CsKLi2ZrSe4 (P2) | DFT-PBEsol | direction-averaged optical dielectric constant 4.244 | directionally averaged long-wavelength refractive index 2.060
Cd1 O4 Rb2 Zr1 (I-4) | DFT-PBEsol | direction-averaged optical dielectric constant 3.339 | directionally averaged long-wavelength refractive index 1.827 | birefringence (ne − no) -0.041
Al2 Cu2 S1 Se1 Te2 (C2), +3% [010] uniaxial strain | DFT-PBEsol (remark: doubtful) | direction-averaged optical dielectric constant 9.202 | directionally averaged long-wavelength refractive index 3.034
Rb6Au2IBr3 (C2), on the lattice of Cs6Au2IBr3 | r²SCAN+D4 | direction-averaged optical dielectric constant 2.579 | directionally averaged long-wavelength refractive index 1.606